DFT results

Formula; Space group; System; Functional; Remark; Result
monoclinic ZrO2; P21/c; Mn on Zr's site, charge -2, spin 5/2, about C1 symmetry, nucleus: O with 3 Zr at 2.10 to 2.19 Å and 1 Mn at 2.45 Å, 2.45 Å from the atom with the most spin; r²SCAN on HSE06 geometries; in a test radical the isotropic part was over 25% off the all-electron value; "isotropic ¹⁷O hyperfine coupling a -5.57 MHz; axial ¹⁷O hyperfine coupling b (A∥ = a + 2b) -1.10 MHz"
monoclinic HfO2; P21/c; Ca on Hf's site next to Ta on Hf's site, charge -2, spin 1/2, about C1 symmetry, nucleus: O with 1 Ta at 2.04 Å and 2 Hf at 2.06 to 2.12 Å, 2.04 Å from the atom with the most spin; DFT-HSE06; -; "isotropic ¹⁷O hyperfine coupling a 3.57 MHz; axial ¹⁷O hyperfine coupling b (A∥ = a + 2b) -3.41 MHz; net spin on the atom (in its Voronoi cell) 0.038 electrons; net p spin on the atom (in its PAW sphere) 0.004 electrons"
alpha-alumina; R-3c, rhombohedral; Ge–Ge defect pair (Ge_Al–Ge_Al), charge +1, spin 1/2, about C3 symmetry, nucleus: O with 2 Al at 1.85 to 1.88 Å and 1 Ge at 1.93 Å, 2.25 Å from the atom with the most spin, mean of 3 alike; PBEsol on HSE06 geometries; this charge is never the stable one; "isotropic ¹⁷O hyperfine coupling a -50.2 MHz; axial ¹⁷O hyperfine coupling b (A∥ = a + 2b) -10.8 MHz; net spin on the atom (in its Voronoi cell) 0.071 electrons"
ordered Hf0.5Zr0.5O2; Pc, monoclinic; Sr–Si defect pair (Sr_Hf–Si_Hf), polar orthorhombic phase, Hf and Zr in alternate (001) planes, charge -1, spin 1/2, about C1 symmetry, nucleus: O with 2 Hf at 2.07 to 2.12 Å and 1 Zr at 2.15 Å, 2.56 Å from the atom with the most spin; PBEsol on HSE06 geometries; this charge is never the stable one; "isotropic ¹⁷O hyperfine coupling a -6.71 MHz; axial ¹⁷O hyperfine coupling b (A∥ = a + 2b) -11.4 MHz; quadrupole coupling eQVzz/h of ¹⁷O 1.13 MHz; net spin on the atom (in its Voronoi cell) 0.072 electrons"